Crystal; Space group; System; Functional; a-axis length [Å]; Mass density [g/cc]; Average nearest-neighbour interatomic distance [Å]; Shortest Ti–neighbor distance in the first coordination shell [Å]; Longest Ti bond length in the first coordination shell [Å]; Mean ε_trans [%]; measured
B2 TiRu; Pm-3m, #221; uniaxial [111] strain of -3%; r²SCAN; 3.057; 8.666; 2.576; 2.576; 2.671; 1.012; unstrained TiRu (B2, Pm-3m): a = 3.067 Å